First-principles data

compound & space group & system & functional & result \\
\hline
NbSeO₄F & Pmm2, #25 & - & r2SCAN+rVV10 & density ρ 4.14 g/cm3; decomposition energy ΔEd (compound minus competing phases) 131 meV per atom; cohesive energy 5.08 eV/atom \\
C16TeS2 & P1 & - & r2SCAN+rVV10 & density ρ 2.62 g/cm3; decomposition energy ΔEd (compound minus competing phases) 27 meV per atom; cohesive energy 6.92 eV/atom \\
Cu2SiO5 & P21 & - & r2SCAN & density ρ 4.22 g/cm3; decomposition energy ΔEd (compound minus competing phases) 152 meV per atom; cohesive energy 4.71 eV/atom \\
YAl(BO₃)₂ & P6₃/m, #176 & - & r2SCAN & density ρ 3.97 g/cm3; decomposition energy ΔEd (compound minus competing phases) 27 meV per atom; cohesive energy 6.87 eV/atom \\
manganese gallium silicide MnGa₂Si₃ & Cmmm, #65 & - & r2SCAN & density ρ 4.30 g/cm3; decomposition energy ΔEd (compound minus competing phases) 77 meV per atom; cohesive energy 3.86 eV/atom; total density of states (TDOS) at EF 0.22 per eV per atom \\
Fe21Ga7O40 & C2 & - & r2SCAN+U & density ρ 5.20 g/cm3; decomposition energy ΔEd (compound minus competing phases) 32 meV per atom \\
ScNbO3 & R-3 & - & r2SCAN & density ρ 4.96 g/cm3; decomposition energy ΔEd (compound minus competing phases) 125 meV per atom; cohesive energy 6.92 eV/atom \\
strontium manganese aluminum germanide SrMn₄Al₂Ge₄ & I4/mmm, #139 & - & r2SCAN & density ρ 5.47 g/cm3; decomposition energy ΔEd (compound minus competing phases) 49 meV per atom; cohesive energy 3.71 eV/atom; total density of states (TDOS) at EF 0.30 per eV per atom \\
Ni2GeTe5 & R-3m & - & r2SCAN+rVV10 & density ρ 7.21 g/cm3; decomposition energy ΔEd (compound minus competing phases) 8 meV per atom; cohesive energy 3.49 eV/atom; total density of states (TDOS) at EF 0.46 per eV per atom \\
PdScTe3 & P3 & no spin & r2SCAN+rVV10 & density ρ 6.67 g/cm3; cohesive energy 4.11 eV/atom; total density of states (TDOS) at EF 0.309 per eV per atom \\
Y₃HfO(OH)₁₁ & P1, #1 & - & r2SCAN+rVV10 & density ρ 4.77 g/cm3; decomposition energy ΔEd (compound minus competing phases) 44 meV per atom; cohesive energy 5.12 eV/atom \\
strontium chromium osmium oxide Sr₂CrOsO₆ & P4/mcc, #124 & - & r2SCAN+U & density ρ 7.15 g/cm3; decomposition energy ΔEd (compound minus competing phases) 29 meV per atom \\
nickel hafnium oxide Ni₂HfO₅ & Pnnm, #58 & - & r2SCAN+U & density ρ 8.19 g/cm3; decomposition energy ΔEd (compound minus competing phases) 175 meV per atom \\
BaCuB₂O₅ & C2, #5 & - & r2SCAN+U & density ρ 4.24 g/cm3; decomposition energy ΔEd (compound minus competing phases) 13 meV per atom \\
Li5Ni3N3 & P-62m & - & r2SCAN & density ρ 3.36 g/cm3; cohesive energy 3.70 eV/atom; total density of states (TDOS) at EF 0.303 per eV per atom \\
aluminum boride Al₅B₃ & P2₁/m, #11 & no spin & r2SCAN & density ρ 2.67 g/cm3; cohesive energy 4.59 eV/atom; total density of states (TDOS) at EF 0.014 per eV per atom \\
Cs3BaInSn3 & C2/c & - & r2SCAN & density ρ 4.78 g/cm3; decomposition energy ΔEd (compound minus competing phases) 51 meV per atom; cohesive energy 2.46 eV/atom \\
Sr4Be4Si19 & I-43m & - & r2SCAN & density ρ 3.02 g/cm3; cohesive energy 4.27 eV/atom \\
Mn₃Se₂S & P6₃/mmc, #194 & - & r2SCAN+rVV10 & density ρ 5.30 g/cm3; decomposition energy ΔEd (compound minus competing phases) 10 meV per atom; cohesive energy 4.12 eV/atom \\
Ni₂TeS₂ & P4/mmm, #123 & - & r2SCAN+rVV10 & density ρ 5.53 g/cm3; decomposition energy ΔEd (compound minus competing phases) 272 meV per atom; cohesive energy 3.85 eV/atom; total density of states (TDOS) at EF 0.67 per eV per atom \\
indium aluminum tin oxide InAlSnO₅ & P2₁/c, #14 & - & r2SCAN+rVV10 & density ρ 5.89 g/cm3; decomposition energy ΔEd (compound minus competing phases) 115 meV per atom; cohesive energy 5.28 eV/atom \\
molybdenum gallium silicide MoGaSi & Fdd2, #43 & - & r2SCAN & density ρ 7.52 g/cm3; cohesive energy 4.64 eV/atom; total density of states (TDOS) at EF 0.511 per eV per atom \\
Zr2IrSn & C2/m & - & r2SCAN & density ρ 9.67 g/cm3; decomposition energy ΔEd (compound minus competing phases) 41 meV per atom; cohesive energy 6.21 eV/atom; total density of states (TDOS) at EF 0.53 per eV per atom \\
Ga2SiTe5 & Cmc21 & - & r2SCAN+rVV10 & density ρ 5.31 g/cm3; decomposition energy ΔEd (compound minus competing phases) 23 meV per atom; cohesive energy 3.17 eV/atom \\